DFT results

hexagonal Zn4MnMgSe6 (space group #174) was studied in DFT-PBEsol (remark: doubtful: the cell and its end members may not have kept one structure), where its mixing energy relative to MgMn5Se6 and MgZn5Se6 in the P-62m structure equals -2.780 meV/atom.